Computed values

Crystal	Symmetry	System	Method	Remark	Result
BaTa2O6	P-31m	Ba_i defect, under the most favorable growth conditions for the defect	r2SCAN with HSE06 band edges	further charges may be stable	E_f(q = +1, E_F = E_VBM) -0.31 eV
Zr4V3Mn5	Amm2	-	r2SCAN + SOC	-	magnetic anisotropy constant K 0.13 MJ/m³; MAE 0.021 meV per magnetic atom; magnetocrystalline anisotropy field μ₀H_A 1.2 T; magnetic hardness parameter 1.44; theoretical maximum energy product 16 kJ/m³
alpha-Ga4GeO8	-	Sb_Ge defect, under the most favorable growth conditions for the defect	r2SCAN with HSE06 band edges	further charges may be stable	E_f(q = +1, E_F = E_VBM) -2.72 eV; E_f(q = -1, E_F = E_VBM) 5.74 eV
RhF3	R-3c	H_i defect, under the most favorable growth conditions for the defect	r2SCAN with HSE06 band edges	-	E_f(q = -1, E_F = E_VBM) 4.43 eV
BaCdIO6	P312	-	HSE06	-	theoretical bandgap 0.4 eV
BiNiIrO6	P42nm	193Ir Mössbauer spectrum	r2SCAN	-	quadrupolar splitting for Ir 2.88 mm/s; zz component of the Ir electric-field-gradient tensor in its principal axis system 18.3 ×10²¹ V/m²; EFG asymmetry parameter η at the Ir site 0.33
RbAuGeSe3	C2/m	Mössbauer signal from 197Au nuclei	r2SCAN+rVV10	-	quadrupolar splitting for Au -5.41 mm/s; zz component of the Au electric-field-gradient tensor in its principal axis system -51.0 ×10²¹ V/m²; EFG asymmetry parameter η at the Au site 0.03
amorphous antimony-tellurium-sulfur (24 at.% Sb, 17 at.% Te and 59 at.% S)	-	-	r2SCAN+rVV10	-	average coordination number 2.280
TlHoSe2	R-3m	electrons	HSE06	-	largest ratio of power factor to scattering time at 300 K 24 ×10¹⁰ W/(m K² s); largest ratio of power factor to scattering time at 600 K 68 ×10¹⁰ W/(m K² s); largest ratio of power factor to scattering time at 900 K 110 ×10¹⁰ W/(m K² s)
YInF6	Fm-3m	H_i defect, under the most favorable growth conditions for the defect	r2SCAN with HSE06 band edges	-	formation energy with the Fermi level at midgap 0.73 eV
pseudowollastonite (CaSiO3)	C2/c	-	r2SCAN	-	Fröhlich α (holes) 8.82
Ba2Pt2Au	C2/c	Mössbauer signal from 197Au nuclei	r2SCAN	-	quadrupolar splitting for Au -3.31 mm/s; zz component of the Au electric-field-gradient tensor in its principal axis system -31.2 ×10²¹ V/m²; EFG asymmetry parameter η at the Au site 0.06
TiMn6Al5	Immm	-	r2SCAN + SOC	-	magnetic anisotropy constant K 0.085 MJ/m³; MAE 0.015 meV per magnetic atom; magnetocrystalline anisotropy field μ₀H_A 0.17 T; magnetic hardness parameter 0.26; theoretical maximum energy product 147 kJ/m³
HfIr3	Pm-3m	-	r2SCAN	-	zz component of the Ir electric-field-gradient tensor in its principal axis system -3.28 ×10²¹ V/m²; EFG asymmetry parameter η at the Ir site 0.00; absolute value of the nuclear quadrupole coupling constant of iridium 64.6 MHz; highest nuclear quadrupole resonance frequency of iridium 32.3 MHz
Zr4MnCu3	P4/mmm	-	r2SCAN + SOC	-	magnetic anisotropy constant K -0.13 MJ/m³; MAE -0.12 meV per magnetic atom
NaY(PO4)F	C2/m	O on F's site, in the growth that favours it most	r2SCAN with HSE06 band edges	further charges may be stable	formation energy with the Fermi level at midgap 0.40 eV
ScAuIn2	P4/mmm	197Au Mössbauer spectrum	r2SCAN	-	quadrupolar splitting for Au 0.62 mm/s; zz component of the Au electric-field-gradient tensor in its principal axis system 5.88 ×10²¹ V/m²; EFG asymmetry parameter η at the Au site 0.00
Y2TiGe2	P4/mbm	-	r2SCAN + SOC	-	orbital contribution to the Ti magnetic moment with spins oriented along the c axis -0.035 μB; local orbital moment on Ti for spin quantisation along the a axis -0.037 μB
Dy5Ir4Si10	P4/mbm	-	r2SCAN	-	zz component of the Ir electric-field-gradient tensor in its principal axis system -7.82 ×10²¹ V/m²; EFG asymmetry parameter η at the Ir site 0.62; absolute value of the nuclear quadrupole coupling constant of iridium 154 MHz; highest nuclear quadrupole resonance frequency of iridium 81.9 MHz
Tm2OsB6	Pbam	Mössbauer signal from 189Os nuclei	r2SCAN	-	osmium nuclear quadrupole coupling e²Qq 4.46 mm/s; zz component of the Os electric-field-gradient tensor in its principal axis system 6.26 ×10²¹ V/m²; EFG asymmetry parameter η at the Os site 0.79
AgOs(PO4)2	C2/m	-	r2SCAN shifted to the HSE06 gap	-	coefficient of direct absorption for 589 nm light 21 per μm
Ta2Co3Ni2	C2/m	-	r2SCAN + SOC	-	magnetic anisotropy constant K 0.38 MJ/m³; MAE 0.068 meV per magnetic atom; magnetocrystalline anisotropy field μ₀H_A 2.4 T; magnetic hardness parameter 1.71; theoretical maximum energy product 32 kJ/m³
AuIn8Sn2	C2/m	-	r2SCAN	-	E_above_hull 81 meV atom⁻¹
PbTe	P63/mmc	-	r2SCAN+rVV10	-	DOS at E_F with SOC 0.03 per eV per atom